Simulation summary

Compound  Symmetry  Case  Functional  Remark  Result
Bi4SSeTe4  Pm  -  LDA  -  electron band mass 0.11 m0
AgGeSeS2  C2/m  -  rVV10  -  near-Fermi-level density of states (DOS, window half-width ≈ 0.4 eV) 0.422 states/eV per atom
BiBa  P-62m  -  PET-OMat-S (machine-learned potential)  -  heat of formation -0.83 eV per atom
actinium sesquioxide  P-3m1  external pressure of 4 GPa  AM05  -  computed electronic band gap 3.75 eV
Ga3Mg6Si2Ge  C2  -  WC  -  near-Fermi-level density of states (DOS, window half-width ≈ 0.4 eV) 0.230 states/eV per atom
MgCa2PAs  Cmc2_1  -  r2SCAN  -  unit-cell parameter a 4.219 Å; lattice parameter b 15.94 Å; c-axis lattice parameter 7.286 Å; crystallographic density Dx 2.851 g/cc; mean nearest-neighbor separation 2.708 Å; average distance from Mg to its 4 nearest neighbors 2.627 Å
Au2HPS4  P1  -  SevenNet-l3i5 (machine-learned potential)  -  cell volume per atom 29.1 Å³ per atom
InLuN2  I4_1/amd  -  r2SCAN  -  heat of formation -1.01 eV per atom
AgZn5  P4/mmm  -  vdW-DF3-opt1  -  cell volume per atom 14.4 Å³ per atom
Al3GaN3As  P3m1  -  PBEsol  -  cell volume per atom 13.1 Å³ per atom
Mo5V3  P4/mmm  external pressure of 12 GPa  r2SCAN  -  computed electronic band gap 0.00 eV
AuCOBr  Pmmn  -  rVV10  without LO-TO splitting  maximum zone-center phonon frequency (no LO-TO splitting) 2091 1/cm
MgTiCu2  Fm-3m  -  PET-OMAD-S (machine-learned potential)  -  incompressibility 108 GPa
γ′-trinickel aluminide  -  (001)-plane biaxial strain: +0.8%  PBEsol  -  cell volume per atom 11.0 Å³ per atom
Al4Ti2Hf  I4/mmm  -  PET-MAD-S 1.6 (machine-learned potential)  -  elastic stiffness coefficient c44 74.54 GPa; ν_VRH 0.226; polycrystalline P-wave velocity 6.148 km s⁻¹; shear sound speed (polycrystalline) 3.656 km s⁻¹; ΘD (elastic) 470.1 K
Ti2ZrS2Se4  P3m1  -  rVV10  without LO-TO splitting  maximum zone-center phonon frequency (no LO-TO splitting) 327 1/cm